Calculated properties

formula, system, functional, remark, thermochemical onset at 0 K [eV]
gas-phase dissociative ionization e⁻ + GeMe(SiH3) → GeMe + SiH3⁺ + 2 e⁻, -, r2SCAN-D4//ωB97X-D3(BJ), not checked against measurements, 10.60
the gas-phase dissociative ionization e⁻ + OsH3 → OsH2 + H⁺ + 2 e⁻, -, B2GP-PLYP-D3(BJ)//ωB97X-D3(BJ), not checked against measurements, 16.51
the gas-phase dissociative ionization e⁻ + TiCl3(OMe) → TiCl3 + OCH3⁺ (rearranged) + 2 e⁻, -, CCSD(T)//ωB97X-D3(BJ), not checked against measurements; some of this molecule's thresholds have a large triples correction, 11.46
gas-phase dissociative ionization e⁻ + ZnCl2(NCMe) → ZnCl(NCMe)⁺ + Cl + 2 e⁻, NCMe: acetonitrile, r2SCAN-D4//ωB97X-D3(BJ), not checked against measurements, 10.42
gas-phase dissociative ionization e⁻ + HfEt(NMe2)2 → Hf(NMe2)2⁺ + C2H5 + 2 e⁻, -, ωB97M-V//ωB97X-D3(BJ), not checked against measurements, 8.52
reaction MnO3(g) + e⁻ → MnO2⁺(g) + O(g) + 2e⁻, -, r2SCAN-D4//ωB97X-D3(BJ), not checked against measurements; the double hybrid and the other functionals disagree; a ground state's spin is unsure, 14.58
gas-phase dissociative electron attachment e⁻ + SnH3(SMe) → SnH3⁻ + SMe, -, r2SCAN-D4//ωB97X-D3(BJ), not checked against measurements, 0.92
gas-phase dissociative ionization e⁻ + AlCl(OiPr) → AlCl + OiPr⁺ (rearranged) + 2 e⁻, -, ωB97M-V//ωB97X-D3(BJ), "not checked against measurements; unsure, as CCSD(T) disagrees", 8.22
reaction SiFI2(g) + e⁻ → SiI2⁺(g) + F(g) + 2e⁻, -, ωB97M-V//ωB97X-D3(BJ), not checked against measurements, 13.36
the gas-phase dissociative electron attachment e⁻ + BEtCl → BEt + Cl⁻, -, PBE0-D3(BJ)//ωB97X-D3(BJ), not checked against measurements, 0.90
HfF3⁺ + NH3 + 2e⁻ channel in electron ionization of gas-phase HfF3(NH3), -, B2GP-PLYP-D3(BJ)//ωB97X-D3(BJ), not checked against measurements, 8.97
gas-phase ion-pair formation e⁻ + RhCp(CO)(NMe3) → RhCp(NMe3)⁻ + CO⁺ + e⁻, -, ωB97M-V//ωB97X-D3(BJ), not checked against measurements; the double hybrid and the other functionals disagree; a ground state's spin is unsure, 16.30
gas-phase dissociative ionization e⁻ + W(OMe)2 → W(OMe) + OCH3⁺ (rearranged) + 2 e⁻, -, PBE0-D3(BJ)//ωB97X-D3(BJ), not checked against measurements; a ground state's spin is unsure, 12.41
gas-phase dissociative ionization e⁻ + AlMePh → AlPh⁺ + CH3 + 2 e⁻, -, CCSD(T)//ωB97X-D3(BJ), not checked against measurements, 9.53
gas-phase dissociative electron attachment e⁻ + Ga(SMe)3 → Ga(SMe)2⁻ + SMe, -, r2SCAN-D4//ωB97X-D3(BJ), not checked against measurements, 1.12
electron attachment to an isolated Co(CO)(NO)(N2) molecule with dissociation into neutral Co(CO)(N2) and the NO⁻ anion, -, r2SCAN-D4//ωB97X-D3(BJ), not checked against measurements; the double hybrid and the other functionals disagree, 1.91